{"formula": "SrYAgCl6", "sg": "P-31c, trigonal", "xc": "r2SCAN+rVV10", "electron density-of-states effective mass [m0]": 5.4, "effective density of states in the conduction band at 300 K [cm⁻³]": 3.1e+20, "E_CB2 − E_CB1 [eV]": 0.00, "hole effective mass [m0]": 21, "density of states effective mass of holes [m0]": 14, "effective density of states in the valence band at 300 K [cm⁻³]": 1.4e+21}
{"formula": "NaCu3O2", "sg": "Ibam, orthorhombic", "xc": "r2SCAN meta-GGA", "electron density-of-states effective mass [m0]": 1.9, "effective density of states in the conduction band at 300 K [cm⁻³]": 6.5e+19, "E_CB2 − E_CB1 [eV]": 0.30, "hole effective mass [m0]": 1.5, "density of states effective mass of holes [m0]": 2.7, "effective density of states in the valence band at 300 K [cm⁻³]": 1.1e+20}
{"formula": "BaSn2S5", "sg": "Pccn", "xc": "r2SCAN+rVV10", "electron density-of-states effective mass [m0]": 0.46, "effective density of states in the conduction band at 300 K [cm⁻³]": 7.8e+18, "E_CB2 − E_CB1 [eV]": 0.11, "hole effective mass [m0]": 2.5, "density of states effective mass of holes [m0]": 4.2, "effective density of states in the valence band at 300 K [cm⁻³]": 2.1e+20}
{"formula": "C2H10CeCl3O3", "sg": "P-1, triclinic", "xc": "r2SCAN+rVV10", "electron density-of-states effective mass [m0]": 29, "effective density of states in the conduction band at 300 K [cm⁻³]": 4e+21, "CB1–CB2 separation within the CBM spin channel [eV]": 0.00, "separation between E_c↑ and E_c↓ [eV]": 0.87, "density of states effective mass of holes [m0]": 18, "effective density of states in the valence band at 300 K [cm⁻³]": 2e+21}
{"formula": "InNb(PO4)2(SO4)", "sg": "Cc, monoclinic", "xc": "r2SCAN meta-GGA", "electron density-of-states effective mass [m0]": 5.7, "effective density of states in the conduction band at 300 K [cm⁻³]": 3.4e+20, "E_CB2 − E_CB1 [eV]": 0.05, "hole effective mass [m0]": 23, "density of states effective mass of holes [m0]": 18, "effective density of states in the valence band at 300 K [cm⁻³]": 1.9e+21}
{"formula": "Rb6BaBr8", "sg": "Fm-3m, cubic", "xc": "r2SCAN+rVV10", "electron density-of-states effective mass [m0]": 0.40, "effective density of states in the conduction band at 300 K [cm⁻³]": 6.3e+18, "E_CB2 − E_CB1 [eV]": 0.71, "hole effective mass [m0]": 9.2, "density of states effective mass of holes [m0]": 12, "effective density of states in the valence band at 300 K [cm⁻³]": 9.8e+20}
{"formula": "C42H18F8O4", "sg": "P-1, triclinic", "xc": "r2SCAN+rVV10", "electron density-of-states effective mass [m0]": 5.3, "effective density of states in the conduction band at 300 K [cm⁻³]": 3e+20, "E_CB2 − E_CB1 [eV]": 0.07, "density of states effective mass of holes [m0]": 17, "effective density of states in the valence band at 300 K [cm⁻³]": 1.7e+21, "splitting of the top two valence bands [eV]": 0.51}
{"formula": "Pt3V2S8", "sg": "Pbam, orthorhombic", "xc": "r2SCAN meta-GGA", "electron density-of-states effective mass [m0]": 1.5, "effective density of states in the conduction band at 300 K [cm⁻³]": 4.8e+19, "E_CB2 − E_CB1 [eV]": 0.00, "hole effective mass [m0]": 1.3, "density of states effective mass of holes [m0]": 1.9, "effective density of states in the valence band at 300 K [cm⁻³]": 6.4e+19}
{"formula": "Li2BaAsH", "sg": "Cmcm, orthorhombic", "xc": "r2SCAN meta-GGA", "electron density-of-states effective mass [m0]": 0.49, "effective density of states in the conduction band at 300 K [cm⁻³]": 8.6e+18, "E_CB2 − E_CB1 [eV]": 0.34, "hole effective mass [m0]": 0.44, "density of states effective mass of holes [m0]": 0.74, "effective density of states in the valence band at 300 K [cm⁻³]": 1.6e+19}
{"formula": "C15H11IO2S", "sg": "P-1, triclinic", "xc": "r2SCAN+rVV10", "electron density-of-states effective mass [m0]": 3.7, "effective density of states in the conduction band at 300 K [cm⁻³]": 1.8e+20, "E_CB2 − E_CB1 [eV]": 0.17, "hole effective mass [m0]": 3.8, "density of states effective mass of holes [m0]": 5.6, "effective density of states in the valence band at 300 K [cm⁻³]": 3.4e+20}
{"formula": "RbGaUBr6", "sg": "P-31c, trigonal", "xc": "r2SCAN+U", "electron density-of-states effective mass [m0]": 15, "effective density of states in the conduction band at 300 K [cm⁻³]": 1.5e+21, "CB1–CB2 separation within the CBM spin channel [eV]": 0.00, "separation between E_c↑ and E_c↓ [eV]": 0.99, "hole effective mass [m0]": 5.2, "density of states effective mass of holes [m0]": 4.1}
{"formula": "PmMo3(BO3)4", "sg": "R32, rhombohedral", "xc": "r2SCAN+U", "electron density-of-states effective mass [m0]": 15, "effective density of states in the conduction band at 300 K [cm⁻³]": 1.5e+21, "CB1–CB2 separation within the CBM spin channel [eV]": 0.00, "hole effective mass [m0]": 11, "density of states effective mass of holes [m0]": 9.4, "effective density of states in the valence band at 300 K [cm⁻³]": 7.2e+20}
{"formula": "Li2Nb4O11", "sg": "C2/m, monoclinic", "xc": "r2SCAN+rVV10", "electron density-of-states effective mass [m0]": 3.4, "effective density of states in the conduction band at 300 K [cm⁻³]": 1.6e+20, "E_CB2 − E_CB1 [eV]": 0.90, "hole effective mass [m0]": 7.2, "density of states effective mass of holes [m0]": 11, "effective density of states in the valence band at 300 K [cm⁻³]": 9.2e+20}
{"formula": "K3Ca2SbO6", "sg": "C2/m, monoclinic", "xc": "r2SCAN meta-GGA", "electron density-of-states effective mass [m0]": 0.46, "effective density of states in the conduction band at 300 K [cm⁻³]": 7.7e+18, "E_CB2 − E_CB1 [eV]": 2.81, "hole effective mass [m0]": 4.5, "density of states effective mass of holes [m0]": 10, "effective density of states in the valence band at 300 K [cm⁻³]": 8.3e+20}
{"formula": "Fe3Cm(BO3)4", "sg": "R32", "xc": "r2SCAN+U", "electron density-of-states effective mass [m0]": 22, "effective density of states in the conduction band at 300 K [cm⁻³]": 2.6e+21, "CB1–CB2 separation within the CBM spin channel [eV]": 0.00, "hole effective mass [m0]": 4.4, "density of states effective mass of holes [m0]": 4.9, "effective density of states in the valence band at 300 K [cm⁻³]": 2.7e+20}
{"formula": "Na2NiTeO6", "sg": "P-31c, trigonal", "xc": "r2SCAN+U", "electron density-of-states effective mass [m0]": 4.9, "effective density of states in the conduction band at 300 K [cm⁻³]": 2.7e+20, "E_CB2 − E_CB1 [eV]": 0.01, "hole effective mass [m0]": 9.3, "density of states effective mass of holes [m0]": 13, "effective density of states in the valence band at 300 K [cm⁻³]": 1.1e+21}
{"formula": "CsLiTlCl3", "sg": "P21/m", "xc": "r2SCAN+rVV10", "electron density-of-states effective mass [m0]": 1.1, "effective density of states in the conduction band at 300 K [cm⁻³]": 3.1e+19, "E_CB2 − E_CB1 [eV]": 0.76, "hole effective mass [m0]": 6.8, "density of states effective mass of holes [m0]": 8.5, "effective density of states in the valence band at 300 K [cm⁻³]": 6.2e+20}
{"formula": "Cs2KYCl6", "sg": "P21/c", "xc": "r2SCAN+rVV10", "electron density-of-states effective mass [m0]": 3.3, "effective density of states in the conduction band at 300 K [cm⁻³]": 1.5e+20, "E_CB2 − E_CB1 [eV]": 0.00, "hole effective mass [m0]": 12, "density of states effective mass of holes [m0]": 15, "effective density of states in the valence band at 300 K [cm⁻³]": 1.4e+21}
{"formula": "Pu3TeCl7", "sg": "P3m1, trigonal", "xc": "r2SCAN+rVV10", "electron density-of-states effective mass [m0]": 13, "effective density of states in the conduction band at 300 K [cm⁻³]": 1.2e+21, "CB1–CB2 separation within the CBM spin channel [eV]": 0.00, "separation between E_c↑ and E_c↓ [eV]": 1.64, "density of states effective mass of holes [m0]": 26, "effective density of states in the valence band at 300 K [cm⁻³]": 3.3e+21}
{"formula": "AgPbPuCl6", "sg": "P42nm", "xc": "r2SCAN+rVV10", "electron density-of-states effective mass [m0]": 16, "effective density of states in the conduction band at 300 K [cm⁻³]": 1.6e+21, "CB1–CB2 separation within the CBM spin channel [eV]": 0.00, "separation between E_c↑ and E_c↓ [eV]": 1.60, "density of states effective mass of holes [m0]": 26, "effective density of states in the valence band at 300 K [cm⁻³]": 3.4e+21}
{"formula": "potassium fluoroboratoberyllate (KBe2(BO3)F2)", "sg": "R-3c, rhombohedral", "xc": "r2SCAN meta-GGA", "electron density-of-states effective mass [m0]": 0.59, "effective density of states in the conduction band at 300 K [cm⁻³]": 1.1e+19, "E_CB2 − E_CB1 [eV]": 1.01, "hole effective mass [m0]": 3.3, "density of states effective mass of holes [m0]": 6.4, "effective density of states in the valence band at 300 K [cm⁻³]": 4.1e+20}
{"formula": "K3Pb2NpS6", "sg": "C2/m", "xc": "r2SCAN+rVV10", "electron density-of-states effective mass [m0]": 8.3, "effective density of states in the conduction band at 300 K [cm⁻³]": 6e+20, "CB1–CB2 separation within the CBM spin channel [eV]": 0.02, "hole effective mass [m0]": 2.5, "density of states effective mass of holes [m0]": 4.9, "effective density of states in the valence band at 300 K [cm⁻³]": 2.7e+20}
{"formula": "BiCuIrO6", "sg": "Pc, monoclinic", "xc": "r2SCAN meta-GGA", "electron density-of-states effective mass [m0]": 0.93, "effective density of states in the conduction band at 300 K [cm⁻³]": 2.3e+19, "CB1–CB2 separation within the CBM spin channel [eV]": 0.02, "hole effective mass [m0]": 3.9, "density of states effective mass of holes [m0]": 7.8, "effective density of states in the valence band at 300 K [cm⁻³]": 5.5e+20}
{"formula": "C8H8N2Se", "sg": "P21/c, monoclinic", "xc": "r2SCAN+rVV10", "electron density-of-states effective mass [m0]": 8.3, "effective density of states in the conduction band at 300 K [cm⁻³]": 6e+20, "E_CB2 − E_CB1 [eV]": 0.00, "hole effective mass [m0]": 6.9, "density of states effective mass of holes [m0]": 8.5, "effective density of states in the valence band at 300 K [cm⁻³]": 6.2e+20}